DFT results

Crystal; System; Theory; Remark; log10 of the forward rate per vacant site (s⁻¹) from the gas at a reactant partial pressure of 1 Torr and 25 °C; log10 of the forward rate per vacant site (s⁻¹) from the gas at a reactant partial pressure of 1 Torr and 250 °C; log10 of the forward rate per vacant site (s⁻¹) from the gas at a reactant partial pressure of 1 Torr and 600 °C; log10 of the rate constant in s⁻¹ for passage from the adsorbed state through the TS at 25 °C; log10 of the rate constant in s⁻¹ for passage from the adsorbed state through the TS at 250 °C; log10 of the rate constant in s⁻¹ for passage from the adsorbed state through the TS at 600 °C
low-cristobalite SiO₂(101) surface with 4.9 Cl per 100 Å²; "etch step (*O)SiCl3 + HF(g) → *OH + SiCl3F(g) (HF breaking the last Si-O back bond; once the site has reacted with 2 HCl), 1.63 nm² surface cell"; transition-state theory on r2SCAN+rVV10; this method missed its lab check on barriers; -6.4; -2.7; -0.7; -1.5; 4.5; 7.7